Computed values

Calculations on an atomically thin sheet of Sn₂S₃Se (C2/m, no. 12) (2 layers) with r²SCAN yield a CBM depth below vacuum of 5.1 eV. With MEAM (force field), we obtain for the (110) surface of PtCu intermetallic (Pmc2₁, no. 26) (4.5 Å film) an E_surf of 1.4 J m-2. Calculations on Zr₄Sb₂AsP(112̄0) surface (P3̄m1, no. 164) (3.8 Å film) with GGA-PBEsol yield an E_surf of 1.3 J m-2. Calculations on the (110) surface of MoPt₂ intermetallic (Immm, no. 71) (13.5 Å film) with r²SCAN yield an average nearest-neighbor distance ⟨d_NN⟩ of 2.648 Å, a slab thickness d between the centres of the outermost atoms of 11.33 Å and a shortest interatomic distance d_min of 2.524 Å. Calculations on PtPd₃Sb (platinum palladium antimonide) (C2/m, no. 12) with HSE12 yield a density of states N(E) averaged over approximately E_F ± 0.4 eV of 0.361 states/eV per atom. With HSE, we obtain for the (100) surface of YFe₂Ge₂ (yttrium iron germanide) (I4/mmm, no. 139) (5.9 Å film) (remark: doubtful: it includes the strain energy of another functional's geometry) an E_surf of 0.9 J m-2. With optB88-vdW, we obtain for the (0001) surface of IrZnIn₂ intermetallic (P6₃/mmc, no. 194) (8.6 Å film) a calculated band gap E_g of 0.0 eV. Calculations on a neutral magnesium-on-iridium antisite defect (MgIr) in SrMg₈Ir₄ intermetallic (I4/mmm, no. 139) (52-atom cell, from the pure elements) with MACE-MPA-0 (machine-learned potential) yield an E_f of 0.9 eV. With GGA-PBEsol, we obtain for a neutral palladium-on-titanium antisite defect (PdTi) in TiRhPdCu intermetallic (Pmmm, no. 47) (32-atom cell) a density of states N(E) averaged over approximately E_F ± 0.4 eV of 0.395 states/eV per atom. With vdW-DF-cx, we obtain for the (101̄0) surface of MgYNi₂Si₂ (magnesium yttrium nickel silicide) (P3̄m1, no. 164) (17.4 Å film) a work function φ of 4.4 eV. With HISS, we obtain for the (100) surface of CeRh2Ge2 (I4/mmm) (4.1 Å film) (remark: doubtful: it includes the strain energy of another functional's geometry) an E_surf of 1.7 J m-2. With HSE, we obtain for Bi substituting for Sn in LaPt3Sn (P2) (1 in 6) (remark: doubtful: it includes the strain energy of another functional's geometry) an energy of substitution of 0.9 eV.